| Compound | Symmetry | Method | Principal component of the electric field gradient at the fluorine site [×10²¹ V/m²] | η of the EFG at F |
|---|---|---|---|---|
| BaCm(CO₃)₂F | R3̄m | DFT-r2SCAN | 1.79 | 0.00 |